First-principles data

amorphous Si₃N₄ surface with 4.3 F atoms and 4.3 NH groups per nm², reaction N-H* + RuO4 → N-RuO3(OH)*, 10 Pa gas pressure, 1.16 nm² cell by transition-state theory on rev-vdW-DF2//r2SCAN+rVV10 (remark: this method missed its lab check on sticking probabilities; a lower path may exist; its edge-sharing tetrahedra may be unusually reactive; one patch of a glass that a learned potential made; the slab has a lower form; with estimated vibrations) → log10 k_fwd (k_fwd in s⁻¹, adsorbed reactant) at 250 °C -5.8
clean W(110), reaction [C5H7O2]* + Mo(MeCp)(CO)2(NO) → [C5H7O2]Mo(MeCp)(CO)(NO)* + CO (Mo(MeCp)(CO)2(NO) = dicarbonyl(methylcyclopentadienyl)(nitrosyl)molybdenum) at a full inhibitor layer of acetylacetone (enol) (bound by Hacac → C5H7O2* + ½ H2; 2.7 per nm²), 10 Pa gas pressure, 1.48 nm² cell by transition-state theory on rev-vdW-DF2//r2SCAN+rVV10 (remark: not checked against measurements; a spectator ligand has slipped on or left its metal; an unconfirmed saddle; with estimated vibrations) → log10 k_fwd (k_fwd in s⁻¹, adsorbed reactant) at 250 °C -15.6
wurtzite CoO(0001) with 5.7 bridging OH per nm² (a model of cobalt's native oxide), reaction [C2H3O2]* + HfCl4 → Cl* + [C2H3O2]HfCl3* at a full inhibitor layer of acetic acid (bound by AcOH + OH* → C2H3O2* + H2O; 5.7 per nm²), less one molecule per cell,, 1.40 nm² cell, gas at 10 Pa by transition-state theory on optB88-vdW//r2SCAN+rVV10 (remark: not checked against measurements; from a constrained structure, not a true saddle; the constraint may raise the top; this method nearly closes the oxide's gap; with estimated vibrations) → log10 k_fwd (k_fwd in s⁻¹, adsorbed reactant) at 250 °C -5.9
amorphous Ta2O5 with 4.7 OH per nm², reaction Ru(tmm)(CO)3 → Ru(tmm)(CO)2* + CO (Ru(tmm)(CO)3 = tricarbonyl(trimethylenemethane)ruthenium) at a full inhibitor layer of butanethiol (bound by BuSH + OH* → C4H9S* + H2O; 3.1 per nm²), less one molecule per cell,, 1.27 nm² cell, gas at 10 Pa by transition-state theory on rev-vdW-DF2//r2SCAN+rVV10 (remark: not checked against measurements; an unconfirmed saddle; one patch of a glass that a learned potential made; the slab has a lower form; with estimated vibrations) → log10 k_fwd (k_fwd in s⁻¹, adsorbed reactant) at 250 °C -7.9
a-SiO₂ with an OH site density of 4.1 sites/nm², reaction O-[C3H9Si]* + Hf(MeCp)2Me2 → O-Hf(MeCp)2Me* + [C3H9Si]Me (Hf(MeCp)2Me2 = dimethylbis(methylcyclopentadienyl)hafnium) at a full inhibitor layer of (dimethylamino)trimethylsilane (bound by SiMe3(NMe2) + H* → SiC3H9* + C2H7N; 2.8 per nm²), less one molecule per cell,, 10 Pa gas pressure, 1.45 nm² cell by transition-state theory on ωB97M-V//r2SCAN+rVV10 (remark: not checked against measurements; a higher saddle may lie on the way; from a constrained structure, not a true saddle; one patch of a glass that a learned potential made; the slab has a lower form; with estimated vibrations) → log10 k_fwd (k_fwd in s⁻¹, adsorbed reactant) at 250 °C -19.7
bare TiN(100), reaction benzotriazole → C6H4N3* + H* (by N-H scission, with the H going to the surface's N), 1.16 nm² cell, gas at 10 Pa by transition-state theory on rev-vdW-DF2//r2SCAN+rVV10 (remark: this method missed its lab check on sticking probabilities; with estimated vibrations) → log10 k_fwd (k_fwd in s⁻¹, adsorbed reactant) at 250 °C 9.5
bare TiSi₂(001) in the C54 phase, reaction HfCp2Me2 → Hf(C5H5)2Me* + Me* (with further changes of bonds; HfCp2Me2 = bis(cyclopentadienyl)dimethylhafnium), 10 Pa gas pressure, 1.57 nm² cell by transition-state theory on rev-vdW-DF2//r2SCAN+rVV10 (remark: this method missed its lab check on sticking probabilities; a lower path may exist; a lower, reacted state exists; the slab has a lower form; with estimated vibrations) → log10 k_fwd (k_fwd in s⁻¹, adsorbed reactant) at 250 °C 5.3
Cu₂O(100) slab with 5.6 bridge-bonded OH per nm² (native Cu oxide model), reaction [C4H9O3P]H* + Ru(EtCp)2 → [C4H9O3P]Ru(EtCp)* + EtCpH (Ru(EtCp)2 = bis(ethylcyclopentadienyl)ruthenium) at a full inhibitor layer of butylphosphonic acid (bound by BuPO3H2 + OH* → PC4H10O3* + H2O; 5.6 per nm²), less one molecule per cell,, 10 Pa gas pressure, 1.43 nm² cell by transition-state theory on HSE06-D3(BJ)//r2SCAN+rVV10 (remark: not checked against measurements; from a constrained structure, not a true saddle; the reference layer relaxed to a lower form; with estimated vibrations) → log10 k_fwd (k_fwd in s⁻¹, adsorbed reactant) at 250 °C -37.1